Simulation summary

[DFT-PBE] alpha-elemental gallium(010) surface, 7.8 Å film: γ_surf = 0.72 J/m2; vs experiment: Ga (Cmce): mean surface energy = 0.77 J/m² (293 K)